DFT results

the aqueous cleavage of the Y-O bond of YCl2(H2O)-OY(OH)2(H2O) (a cluster model of Y2O3) by F⁻, 3 further explicit waters, etchant at 1 mol/L, an alternative to the lowest path found, a path on which the metal first binds the new group by r2SCAN-D4/SMD//B3LYP-D4 (remark: this method missed its lab check; the metal has fewer neighbors than in many solids, so may react far more easily than its film; the metal may hold too few waters; ωB97M-V's barriers on metals are below measured ones; forms with a further bridge, which can be much lower, were left out) → free energy of activation ΔG_act (25 °C, max. rise from reactants or any prior minimum) 47.5 kJ/mol